Calculated properties

When Ba₂LaO₁₁V₃ [P2₁/c, #14] is calculated with DFT (r2SCAN), the electron mass parallel to the b-axis is 2.9 m0 and the electron effective mass along c is 9.1 m0.